DFT results

compound & space group & system & measured & theory & remark & result \\
\hline
KSiAsTe & P21/c, #14 & - & - & DFT (r2SCAN) & - & magnetic moment 0.0 μB/atom \\
La4Zn3O4TeSe2S2 & I-4m2 & - & - & HSEsol & - & formation energy from the elements -2.4 eV atom⁻¹ \\
Li2BeGeTe4 & I-4, #82 & H(i) defect & - & r2SCAN+rVV10 & - & E_b of one added H atom -1.25 eV; ΔV_rel(H_i) 15.8 Å³; difference in total cell magnetic moment (with minus without one interstitial H atom) 1 μB \\
Cs4Ag2TaSbTe8 & C2, #5 & - & - & r2SCAN+rVV10 & - & crystal density 5.35 g/cm^3; decomposition energy (negative if stable) 32 meV/atom; crystal binding energy relative to isolated atoms 3.20 eV atom⁻¹ \\
Ba4CaSiOTe2 & I4/mcm, #140 & - & - & r2SCAN+rVV10 & - & rigidity modulus 20 GPa; Young's modulus 49 GPa \\
KNb13O33 & P1, #1 & - & - & DFT (r2SCAN) & - & V/N 14 Å³/atom \\
BaSi2Se5 & I-42d, #122 & - & - & DFT (r2SCAN) & - & incompressibility 28 GPa \\
PtTe5(0001) slab & P-3m1, #164 & - & - & r2SCAN+D4 & - & γ_surf 0.2 J/m² \\
Tl3NbS4 & Fdd2, #43 & - & - & derived from HSE06, and from the study of doping limits (r2SCAN+rVV10, against HSE06's band edges) & - & energy difference between the n-type and p-type doping limits 1.34 eV \\
La2NiGaO6 & P21/c, #14 & start: HSE06 & - & spin-polarised G₀W₀@HSE06 & - & HSE06+G0W0 offset of the lowest empty d level above the conduction band minimum 0.00 eV \\
Ga2Al4O9 & P3c1, #158 & neutral V(O) defect & - & hybrid DFT (HSE06) & - & net moment change per monovacancy (ΔM_vac) 0.00 μB \\
α-GaO(OH) & - & (100) slab & - & DFT (r2SCAN) & on (100), nearest to Ga and O & ΔE‡_diss from H2(g) (r²SCAN) 1.25 eV; E_a(H2* dissociation, r2SCAN) 1.32 eV; energy of the H2 dissociation transition state with the r2SCAN functional 1.25 eV \\
Ti8C7 & Fm-3m, #225 & - & - & DFT (r2SCAN) & - & crystal density 4.80 g/cm^3; decomposition energy (negative if stable) 38 meV/atom; crystal binding energy relative to isolated atoms 7.00 eV atom⁻¹; density of states at the Fermi level 0.11 per eV per atom \\
Pt3AgSn6 & I4/mmm, #139 & - & - & DFT (r2SCAN) & - & crystal density 10.77 g/cm^3; decomposition energy (negative if stable) 112 meV/atom; crystal binding energy relative to isolated atoms 4.23 eV atom⁻¹; density of states at the Fermi level 0.33 per eV per atom \\
BaSc2O & P-4m2, #115 & no spin & - & DFT (r2SCAN) & - & crystal density 3.45 g/cm^3; crystal binding energy relative to isolated atoms 4.73 eV atom⁻¹; density of states at the Fermi level 1.058 per eV per atom \\
Li23Nb8O32 & Cm, #8 & - & - & hybrid DFT (HSE06) & - & theoretical bandgap 1.0 eV \\
As2S3(301) slab & I213, #199 & - & - & r2SCAN+rVV10 & may be polar & γ_surf 0.3 J/m² \\
LuOI & P4/nmm, #129 & - & - & hybrid DFT (HSE06) & - & theoretical bandgap 4.2 eV \\
Hf2SnO5 & P21/c, #14 & - & - & DFT (r2SCAN) & - & incompressibility 52 GPa \\
rock-salt CaS & - & - & formation enthalpy = -482 kJ/mol (cubic) & DFT (r2SCAN) & - & formation energy from the elements -2.5 eV atom⁻¹ \\
K3Bi3Se4S2 & P-3m1, #164 & neutral V(Bi) defect & - & DFT (r2SCAN) & - & net moment change per monovacancy (ΔM_vac) 1 μB \\
Li3In2AlTe6 & I-42d, #122 & - & - & r2SCAN+rVV10 & - & rigidity modulus 12 GPa; Young's modulus 33 GPa \\
Sc3TiC2 & Pmma, #51 & - & - & DFT (r2SCAN) & - & V/N 16 Å³/atom \\
Zn4Ti3Ge3O16 & P1, #1 & - & - & DFT (r2SCAN) & - & electronic part of the relative permittivity at the r²SCAN level 4.66 \\